First-principles data

Compound; System; Method; Remark; Core-level Ta 4f7/2 binding energy (from the Fermi level, calibrated to one measured line) [eV]; Core-level Ta 4f7/2 binding-energy shift (relative to the substrate's own line) [eV]
bare Ta(110); "surface Ta atom (bonded to H and 10 Ta, and to C and Si of the adsorbate; 0.2 Å above the adsorbate-free surface's top heavy atom) beside the adsorbed product of the step SiHMe3 → SiMe3* + H*, coverage 0.81 per nm²"; PBEsol ΔSCF on r²SCAN+rVV10 geometries; "its lab check passed, but had no case like this; the product may have lower forms"; 22.08; 0.52